Simulation summary

According to r²SCAN, orthorhombic Al₄SnS₇ in Pmn2₁ has a K/G of 1.28, a longitudinal wave speed cL of 4.42 km/s, a sound velocity vT (shear mode) of 2.73 km/s, an average sound velocity of 3.01 km/s, a Debye temperature TD of 312 K and a glass limit of κ_lat of 0.66 W/(m·K). According to r²SCAN, rhombohedral Y₂CoIr₃ in R3̄m (remark: metallic, and in good metals electrons carry most of the heat) has a K/G of 2.47, a longitudinal wave speed cL of 4.64 km/s, a sound velocity vT (shear mode) of 2.38 km/s, an average sound velocity of 2.66 km/s, a Debye temperature TD of 307 K and a glass limit of κ_lat of 0.78 W/(m·K). At the r2SCAN+rVV10 level, monoclinic SnTeSe₄ in P2/m shows a K/G of 1.83, a longitudinal wave speed cL of 2.98 km/s, a sound velocity vT (shear mode) of 1.67 km/s, an average sound velocity of 1.86 km/s, a Debye temperature TD of 184 K and a glass limit of κ_lat of 0.39 W/(m·K). At the r²SCAN level, tetragonal ScHf₂Si₂ in P4/mbm (remark: metallic, and in good metals electrons carry most of the heat) shows a K/G of 1.44, a longitudinal wave speed cL of 5.52 km/s, a sound velocity vT (shear mode) of 3.32 km/s, an average sound velocity of 3.67 km/s, a Debye temperature TD of 415 K and a glass limit of κ_lat of 0.98 W/(m·K). According to r²SCAN, tetragonal CaLaSn₆ in P4/mmm (remark: metallic, and in good metals electrons carry most of the heat) has a K/G of 2.09, a longitudinal wave speed cL of 3.61 km/s, a sound velocity vT (shear mode) of 1.95 km/s, an average sound velocity of 2.17 km/s, a Debye temperature TD of 215 K and a glass limit of κ_lat of 0.46 W/(m·K). According to r²SCAN, orthorhombic BeSnAsP in I2₁2₁2₁ has a K/G of 1.45, a longitudinal wave speed cL of 5.52 km/s, a sound velocity vT (shear mode) of 3.31 km/s, an average sound velocity of 3.66 km/s, a Debye temperature TD of 395 K and a glass limit of κ_lat of 0.89 W/(m·K). According to r²SCAN, AgNiSe2 in R-3m (remark: metallic, and in good metals electrons carry most of the heat) has a K/G of 3.08, a longitudinal wave speed cL of 3.98 km/s, a sound velocity vT (shear mode) of 1.89 km/s, an average sound velocity of 2.13 km/s, a Debye temperature TD of 241 K and a glass limit of κ_lat of 0.62 W/(m·K). According to r²SCAN, triclinic Na₆Cu₉(PO₄)₈ in P1̄ has a K/G of 1.80, a longitudinal wave speed cL of 5.48 km/s, a sound velocity vT (shear mode) of 3.10 km/s, an average sound velocity of 3.45 km/s, a Debye temperature TD of 456 K and a glass limit of κ_lat of 1.3 W/(m·K).